Simulation summary

At the HSE06 on r²SCAN geometries level, the (101̄0) inversion domain boundary with the IDB* structure in hexagonal BeO (beryllium oxide) in P6₃mc, No. 186 (under 3% tensile strain along the plane's normal, counting the work against that constant stress, repeated every 31 Å) (remark: not checked against measurements) shows a calculated band gap narrowing of 0.036 eV, a valence band edge relative to the perfect crystal's of 0.024 eV, a conduction band edge relative to the perfect crystal's of -0.012 eV and a calculated band gap without the fault of 9.187 eV.
According to TASK on r²SCAN geometries, the (4,3) stacking fault on (0001) in hexagonal SiC in P6₃mc, No. 186 (6H polytype, Zhdanov numbers counted towards the Si face, repeated every 48 Å) (remark: not checked against measurements) has a calculated band gap narrowing of 0.185 eV, a valence band edge relative to the perfect crystal's of 0.002 eV and a conduction band edge relative to the perfect crystal's of -0.183 eV.
At the r²SCAN level, the (111) CTB in cubic InP (indium phosphide) in F4̄3m, No. 216 (a rotation twin, under 2% tensile biaxial strain in the plane, repeated every 34 Å) (remark: not checked against measurements; a shift away from the gap comes only from the repetition) shows a calculated band gap narrowing of -0.016 eV, a valence band edge relative to the perfect crystal's of -0.005 eV and a conduction band edge relative to the perfect crystal's of 0.011 eV.
At the HSE06 on r²SCAN geometries level, the (111) CTB in cubic C in Fd3̄m, No. 227 (under 2% tensile biaxial strain in the plane, repeated every 35 Å) (remark: not checked against measurements; a shift away from the gap comes only from the repetition) shows a calculated band gap narrowing of -0.019 eV, a valence band edge relative to the perfect crystal's of 0.020 eV and a conduction band edge relative to the perfect crystal's of 0.039 eV.
According to TASK on r²SCAN geometries, the intrinsic stacking fault (ISF) on (111) in cubic CdSe (cadmium selenide) in F4̄3m, No. 216 (repeated every 50 Å) (remark: not checked against measurements; a shift away from the gap comes only from the repetition) has a calculated band gap narrowing of -0.004 eV, a valence band edge relative to the perfect crystal's of 0.006 eV and a conduction band edge relative to the perfect crystal's of 0.010 eV.
According to TASK on r²SCAN geometries, the APB on (110) in cubic ZnS (zinc sulfide) in F4̄3m, No. 216 (after sliding sideways from the ideal structure, under 2% tensile biaxial strain in the plane, repeated every 30 Å) (remark: not checked against measurements) has a calculated band gap narrowing of 2.006 eV, a valence band edge relative to the perfect crystal's of 1.200 eV and a conduction band edge relative to the perfect crystal's of -0.806 eV.
At the TASK on r²SCAN geometries level, the 3-layer microtwin on (111) in cubic BN in F4̄3m, No. 216 (both faces together, repeated every 50 Å) (remark: not checked against measurements; a shift away from the gap comes only from the repetition) shows a calculated band gap narrowing of -0.013 eV, a valence band edge relative to the perfect crystal's of 0.030 eV and a conduction band edge relative to the perfect crystal's of 0.044 eV.
According to r²SCAN, the intrinsic stacking fault (ISF) on (111) in cubic GaAs (gallium arsenide) in F4̄3m, No. 216 (under 2% compressive biaxial strain in the plane, repeated every 46 Å) (remark: not checked against measurements; a shift away from the gap comes only from the repetition) has a calculated band gap narrowing of 0.013 eV, a valence band edge relative to the perfect crystal's of 0.021 eV and a conduction band edge relative to the perfect crystal's of 0.008 eV.
At the HSE06 on r²SCAN geometries level, the antiphase boundary on (110) in GaSb in F-43m (under 2% compressive biaxial strain in the plane, repeated every 30 Å) (remark: not checked against measurements) shows a calculated band gap narrowing of 0.086 eV, a valence band edge relative to the perfect crystal's of 0.013 eV, a conduction band edge relative to the perfect crystal's of -0.073 eV and a calculated band gap without the fault of 0.805 eV.
At the TASK on r²SCAN geometries level, the anion-centered coherent twin boundary (CTB) on (111) in cubic PbTe (lead telluride) in Fm3̄m, No. 225 (repeated every 30 Å) (remark: not checked against measurements) shows a calculated band gap narrowing of 0.102 eV, a valence band edge relative to the perfect crystal's of 0.033 eV and a conduction band edge relative to the perfect crystal's of -0.070 eV.
According to HSE06 on r²SCAN geometries, the intrinsic stacking fault on (111) in GaN in F-43m (repeated every 44 Å) (remark: a shift away from the gap comes only from the repetition; may be wrong, to judge by measurements) has a calculated band gap narrowing of 0.017 eV, a valence band edge relative to the perfect crystal's of 0.031 eV and a conduction band edge relative to the perfect crystal's of 0.014 eV.
According to r²SCAN, the antiphase boundary on (110) in GaP in F-43m (after sliding sideways from the ideal structure, under 2% compressive biaxial strain in the plane, repeated every 30 Å) (remark: not checked against measurements) has a calculated band gap narrowing of 0.310 eV, a valence band edge relative to the perfect crystal's of 0.237 eV and a conduction band edge relative to the perfect crystal's of -0.073 eV.
At the TASK on r²SCAN geometries level, the I2 stacking fault on (0001) in CdS in P63mc (repeated every 47 Å) (remark: not checked against measurements) shows a calculated band gap narrowing of 0.032 eV, a valence band edge relative to the perfect crystal's of 0.009 eV and a conduction band edge relative to the perfect crystal's of -0.024 eV.
According to r²SCAN, the 3-layer microtwin on (111) in cubic ZnTe (zinc telluride) in F4̄3m, No. 216 (both faces together, repeated every 53 Å) (remark: not checked against measurements; a shift away from the gap comes only from the repetition) has a calculated band gap narrowing of -0.001 eV, a valence band edge relative to the perfect crystal's of 0.008 eV and a conduction band edge relative to the perfect crystal's of 0.008 eV.
At the r²SCAN level, the inclusion of four hexagonally stacked layers on (111) in BP in F-43m (both faces together, repeated every 50 Å) (remark: not checked against measurements; a shift away from the gap comes only from the repetition) shows a calculated band gap narrowing of 0.100 eV, a valence band edge relative to the perfect crystal's of 0.140 eV and a conduction band edge relative to the perfect crystal's of 0.039 eV.
At the r²SCAN level, the APB on (112) in cubic BAs in F4̄3m, No. 216 (mean of two inequivalent boundaries, repeated every 30 Å) (remark: not checked against measurements) shows a calculated band gap narrowing of 0.580 eV, a valence band edge relative to the perfect crystal's of 0.136 eV and a conduction band edge relative to the perfect crystal's of -0.444 eV.